Calculated properties

## FeRhAl2 (space group P4/mmm)
r2SCAN meta-GGA results
plasma frequency: 3.20 eV
rms Fermi velocity: 3.53 ×10⁵ m/s
resistivity times mean free path: 18.8 ×10⁻¹⁶ Ω m²
lowest plasma frequency: 3.15 eV
highest plasma frequency: 3.23 eV
resistivity times mean free path along best axis: 17.4 ×10⁻¹⁶ Ω m²

## CrMn2Ir (space group P4/mmm)
r2SCAN meta-GGA results
plasma frequency: 4.11 eV
rms Fermi velocity: 5.43 ×10⁵ m/s
resistivity times mean free path: 16.5 ×10⁻¹⁶ Ω m²
lowest plasma frequency: 3.57 eV
highest plasma frequency: 5.01 eV
resistivity times mean free path along best axis: 10.8 ×10⁻¹⁶ Ω m²

## NbV2Rh (space group Ama2)
r2SCAN meta-GGA results
plasma frequency: 3.63 eV
rms Fermi velocity: 3.72 ×10⁵ m/s
resistivity times mean free path: 14.5 ×10⁻¹⁶ Ω m²
lowest plasma frequency: 3.54 eV
highest plasma frequency: 3.68 eV
resistivity times mean free path along best axis: 14.2 ×10⁻¹⁶ Ω m²

## CuAg2Zn5 (space group I4/mmm)
r2SCAN meta-GGA results
plasma frequency: 8.55 eV
rms Fermi velocity: 14.1 ×10⁵ m/s
resistivity times mean free path: 9.71 ×10⁻¹⁶ Ω m²
lowest plasma frequency: 8.15 eV
highest plasma frequency: 8.73 eV
resistivity times mean free path along best axis: 9.25 ×10⁻¹⁶ Ω m²

## Sc5CoGa2 (space group Pbam)
r2SCAN meta-GGA results
plasma frequency: 1.45 eV
rms Fermi velocity: 1.97 ×10⁵ m/s
resistivity times mean free path: 50.4 ×10⁻¹⁶ Ω m²
lowest plasma frequency: 1.31 eV
highest plasma frequency: 1.64 eV
resistivity times mean free path along best axis: 42.0 ×10⁻¹⁶ Ω m²

## Zr2Ta4Ga3C3 (space group C2/c)
r2SCAN meta-GGA results
plasma frequency: 2.94 eV
rms Fermi velocity: 4.20 ×10⁵ m/s
resistivity times mean free path: 25.6 ×10⁻¹⁶ Ω m²
lowest plasma frequency: 2.07 eV
highest plasma frequency: 3.39 eV
resistivity times mean free path along best axis: 20.4 ×10⁻¹⁶ Ω m²

## Ca2Ag4Zn3Al (space group P-4m2)
r2SCAN meta-GGA results
plasma frequency: 5.67 eV
rms Fermi velocity: 7.37 ×10⁵ m/s
resistivity times mean free path: 12.1 ×10⁻¹⁶ Ω m²
lowest plasma frequency: 4.69 eV
highest plasma frequency: 6.10 eV
resistivity times mean free path along best axis: 10.3 ×10⁻¹⁶ Ω m²

## Chevrel-phase TbMo6S8
r2SCAN meta-GGA results
plasma frequency: 1.48 eV
rms Fermi velocity: 2.04 ×10⁵ m/s
resistivity times mean free path: 47.1 ×10⁻¹⁶ Ω m²
lowest plasma frequency: 1.04 eV
highest plasma frequency: 2.10 eV
resistivity times mean free path along best axis: 23.2 ×10⁻¹⁶ Ω m²